Task: estimate the HSE06 hybrid DFT result for fluorine substituting for oxygen in amorphous InGaZnO₄ (at an O site originally bonded to Ga at 1.83 Å, In at 2.11 Å, In at 2.18 Å, In at 2.27 Å) (remark: a learned potential made the glass; not checked against measurements; one site in one model).
Answer: Fermi level, counted upwards from the conduction band minimum, at which the ion takes two electrons and parts into a neutral O vacancy and a distant ion (charge +1) 0.43 eV